Calculated properties

Ti6ON in P-31c, (11-22) surface / DFT (r2SCAN) / work function Φ 3.94 eV
TiReC₂(10-13) surface in P6₃/mmc / DFT (r2SCAN) / work function Φ 3.85 eV
full-Heusler Fe₂MnSi(331) surface / DFT (r2SCAN) / work function Φ 4.23 eV
RhCuSi(013) surface in Pnma / DFT (r2SCAN) / work function Φ 4.99 eV
Zr₅Zn₄(105) surface in I4/mmm / DFT (r2SCAN) / work function Φ 3.93 eV
ScAl₂C₂(01-12) surface in P-3m1 / r²SCAN+D4 / work function Φ 3.60 eV
SrAl₂As₂(10-10) surface in P6₃/mmc / DFT (r2SCAN) / work function Φ 3.44 eV
Ba₃Ir(011) surface in Cmcm / r²SCAN+rVV10 / work function Φ 2.44 eV
L10 FeNi in P4/mmm, (101) surface / DFT (r2SCAN) / work function Φ 4.90 eV
NiAl₂(110) surface in Fm-3m, treated as non-magnetic / DFT (r2SCAN) / work function Φ 4.57 eV
LiGe in P2/m, (001) surface / DFT (r2SCAN) / work function Φ 4.05 eV
1T-germanium ditelluride(0001) surface / r²SCAN+D4 / work function Φ 5.08 eV
Zr₂Al₅Si(113) surface in P-4m2 / DFT (r2SCAN) / work function Φ 3.81 eV
NdNiGe₂(001) surface in Cmcm, treated as non-magnetic / DFT (r2SCAN) / work function Φ 3.99 eV
WRe(113) surface in P4/nmm / DFT-PBEsol / work function Φ 4.54 eV
BaInSbF(102) surface in P4/nmm / r²SCAN+rVV10 / work function Φ 3.04 eV